First-principles data

diniobium nitride (space group P-31m, No. 162), F bound to the N vacancy, lowest-energy N site / r2SCAN+rVV10 on rescaled r2SCAN geometries (remark: not checked against measurements) / base-10 logarithm of the number of vacancies per host atom needed to bind half of the fluorine atoms at 100 °C -14.2 / base-10 logarithm of the number of vacancies per host atom needed to bind half of the fluorine atoms at 400 °C -8.2 / base-10 logarithm of the number of vacancies per host atom needed to bind half of the fluorine atoms at 800 °C -5.4